harmonic transition-state theory on RPBE//rev-vdW-DF2 gives the elementary step Mo(cyclo[C(CH2CH2)CHCHCHCH])(ads) → Mo(ads) + cyclo[C(CH2CH2)CHCHCHCH](ads) on the Mo(110) surface (remark: the barrier may be far too high, as the path may not begin at the reactant's lowest pose) a log10 of the reverse rate constant in s⁻¹ at 300 °C, per site at unit coverages of 6.0.